Calculated properties

carborundum (SiC) (R-3m, rhombohedral)
functional: DFT-r2SCAN
formation energy from the elements: 0.08 eV per atom
observed: SiC (β, cubic, F-43m): formation enthalpy = -65.3 kJ/mol, or -0.338 eV/atom (298 K)

HgSn13Se26 (P-1, triclinic)
functional: r2SCAN+rVV10
formation energy from the elements: -0.41 eV per atom

Y3Ge5Br (Pmmn, orthorhombic)
functional: r2SCAN+rVV10
formation energy from the elements: -0.91 eV per atom

Na2SeS4 (P21212, orthorhombic)
functional: rev-vdW-DF2
formation energy from the elements: -0.50 eV per atom

InAl2SbAs2 (Cmc21, orthorhombic)
functional: r2SCAN+rVV10
formation energy from the elements: -0.41 eV per atom

AgInGa4Se8 (P1, triclinic)
functional: r2SCAN+rVV10
formation energy from the elements: -0.64 eV per atom

PdZr2AsTe2 (R3m, rhombohedral)
functional: DFT-r2SCAN
formation energy from the elements: -0.88 eV per atom

NaZn5S5I (Pca21, orthorhombic)
functional: r2SCAN+rVV10
formation energy from the elements: -1.02 eV per atom